HSE06 predicts that the N–Ta complex (N_O–Ta_Zr) in monoclinic ZrO2 (charge +1, spin 1/2, on the O site with 3 Zr at a mean 2.09 Å, about C1 symmetry, nucleus: O with 1 Ta at 1.93 Å and 2 Zr at 2.17 to 2.24 Å, 2.67 Å from the atom with the most spin) (remark: this charge is never the stable one) has a p-projected spin magnetization within the atom's PAW sphere of 0.050 electrons.
HSE06 predicts that the Ba–C complex (Ba_Hf–C_O) in monoclinic HfO2 (space group P2_1/c, monoclinic) (charge +1, spin 1/2, on the O site with 3 Hf at a mean 2.08 Å, about C1 symmetry, nucleus: O with 1 C at 1.40 Å and 3 Hf at 2.23 to 2.40 Å, 1.4 Å from the atom with the most spin) (remark: this charge is never the stable one) has a p-projected spin magnetization within the atom's PAW sphere of 0.068 electrons.